1. an N vacancy near the interface of SiO2 on Si3N4, 3.1 Å into the amorphous Si3N4 from interface 1, at a site bonded to 3 Si: r2SCAN (remark: one site in one model; the same calculation in HSE06 missed its lab check) E(+1/0) − EV, with EV of amorphous Si3N4 1.19 eV, E(0/-1) − EV, with EV of amorphous Si3N4 2.03 eV
2. an N vacancy near the interface of amorphous Al2O3 on amorphous Si3N4, 0.2 Å into the amorphous Si3N4 from interface 2, at a site bonded to 2 Al + 2 Si: HISS (remark: one site in one model; the same calculation in HSE06 missed its lab check) E(0/-1) − EV, with EV of amorphous Si3N4 2.71 eV